{"compound": "HfW₃B₄ (hafnium tungsten boride)", "space_group": "Pmm2, No. 25", "method": "HISS", "theoretical band gap [eV]": 0.00}